First-principles data

Al₂AsB₃P₄ in R3m, Ge substitutional on P (next to 3 B), 1 in 16 / TASK / calculated widest gap near the Fermi level 1.054 eV / calculated gap between filled and empty levels 0.000 eV
Mo₂P₄TaW in P3m1 / optB88-vdW / density of states within about 0.2 eV of the Fermi level 0.417 states/eV per atom
AlN₆Sc₂Y₃ in C2/m, (010) surface plane, 14.7 Å film / DFT (LDA) / electron affinity 2.97 eV
Ba₄InO, (001) film, about 9 Å thick (on the ordered crystal's own axes), with Sr for the outermost Ba / DFT-PBEsol / mean distance to the nearest neighbour 2.613 Å / height between the outermost atoms 6.618 Å / distance from a replaced site to the nearest atom of the rest of the film 2.334 Å
Al₆As₆GaSb in Cm, neutral vacancy on the As sublattice (site 3 of 6), 42-atom cell / DFT (LDA) (remark: doubtful) / net spin moment of the cell 0.500 μB / largest spin moment on one atom 0.038 μB
Nb₂PtSi₂ in C2/m, neutral interstitial O, 30-atom cell / DFT-PBEsol (remark: doubtful: the average over energy may be far from the value at the Fermi level itself, and can even change the other way) / density of states within about 0.4 eV of the Fermi level 0.458 states/eV per atom
Al₂Ti in I4/mmm, Hg substitutional on Al, 1 in 18 / WC (remark: doubtful: it includes the strain energy of another functional's geometry) / substitution energy -0.14 eV
B₂CoIrSc in I4̄m2 / OFR2 / density of states within about 0.4 eV of the Fermi level 0.463 states/eV per atom
AlAs₃In₅PSb₂ in Pm / PET-OMAD-S (machine-learned potential) / volume 28.9 Å³ per atom
Ti2Cr2C3N in R-3m / DFT-r2SCAN / formation energy -0.65 eV per atom
NiAs-type STi, F substitutional on S, 1 in 18 / DFT-HSE06 / density of states within about 0.4 eV of the Fermi level 0.408 states/eV per atom
Cl₆CsMgTl in P312, (112̄0) surface plane, 6.6 Å film / HLE16 / electron affinity 6.71 eV
Fe₄RhZr₅ in P4/mmm / DFT-PBEsol / density of states within about 0.2 eV of the Fermi level 0.647 states/eV per atom / spin polarisation near the Fermi level 36.80 % / largest spin moment on one atom 0.682 μB
GeSi7 in P-4m2 / GFN1-xTB (tight binding) / calculated widest gap near the Fermi level 0.356 eV / calculated gap between filled and empty levels 0.356 eV
AlCo₂Ta in Fm3̄m, Sn substitutional on Ta, 1 in 8 / DFT-r2SCAN / substitution energy 1.66 eV
AlCaCu₂ in P6₃/mmc, (101̄0) surface plane, 7.3 Å film / DFT-r2SCAN / density of states within about 0.2 eV of the Fermi level 0.572 states/eV per atom
Ba3LaTi4O12 in P4/mmm, Sr substituting for Ba (site 2 of 3), 1 in 6 / r2SCAN+rVV10 / density of states within about 0.4 eV of the Fermi level 0.194 states/eV per atom
Sb₈Se₃ in C2/m, neutral vacancy on the Sb sublattice (site 1 of 4), 44-atom cell, Se-rich / BEEF-vdW (remark: doubtful: it includes the strain energy of another functional's geometry) / formation energy 0.84 eV
Ag₄CdGe₂S₇ in Cc, Si substitutional on S (site 7 of 7), 1 in 14 / DFT-HSE06 / calculated widest gap near the Fermi level 1.524 eV / calculated gap between filled and empty levels 1.524 eV
Mg3Zr in P4/mmm, neutral Mg vacancy (next to 12 Mg), 48-atom cell, Zr-rich / DFT-PBEsol / formation energy 0.99 eV
Zr2AlFe7Au2 in Pm, far pair / PBEsol+DMFT / largest lasting moment of a d shell in the paramagnet 1.792 μB / largest instantaneous moment of a d shell 2.360 μB
Hf₆N₈NbZr in C2 / PET-OMat-S (machine-learned potential) / bulk modulus 254 GPa
CsHg₂Te₄Tl in I222 / PBEsol+D3(BJ) (remark: doubtful: it relaxed to a cell whose proportions differ from the given one's by over 8%) / formation energy -0.24 eV per atom
NbPd2Al3 in P4/mmm, (101) surface, 11.3 Å film / r2SCAN+SOC (remark: doubtful) / density of states within about 0.2 eV of the Fermi level 0.412 states/eV per atom
rhombohedral LiNbO₃ in R3c, Ru substitutional on Li, 25% Ru / mBJ / calculated widest gap near the Fermi level 1.845 eV / calculated gap between filled and empty levels 0.000 eV; vs observed: undoped LiNbO3 (R3c): optical gap 3.78 eV (single crystal, indirect, non-reduced crystal, optical absorption)
hexagonal NbSi₂, (112̄0) surface plane, 6.4 Å film / SevenNet-0 (machine-learned potential) / surface energy 1.61 J/m²
Rh₃Ta₄ in P6/mmm, neutral vacancy on the Ta sublattice (15-fold site), 28-atom cell, Rh-rich / DFT-PBEsol / formation energy 3.46 eV
ScInCrWO8 in P3m1 / DFT-r2SCAN (remark: doubtful) / hole mass (harmonic mean over directions) 1.883 m_e
RaGaAs in P3m1, (11-20) surface, 10.9 Å film / HISS / ionization energy 3.24 eV
AuCuSi in F-43m, (110) surface, 8.1 Å film / DFT-PBEsol / surface energy 1.01 J/m²
TaAlN2 in P3m1 / DFT-HSE06 / calculated band gap 0.00 eV
SScSe in P1̄, neutral vacancy on the Se sublattice, 36-atom cell, from the pure elements / PET-MAD-S 1.6 (machine-learned potential) / formation energy 0.18 eV